At the HSE06-D3(BJ)//r²SCAN+rVV10 level, tricarbonyl(trimethylenemethane)ruthenium adsorbed on a full inhibitor layer of butanethiol (bound by BuSH → C4H9S* + H*; 0.8 per nm²) on bare amorphous HfO2 (1.19 nm² cell) (remark: not checked against measurements; one patch of a glass that a learned potential made) shows an adsorption energy of the intact molecule, negative when bound of -1.23 eV.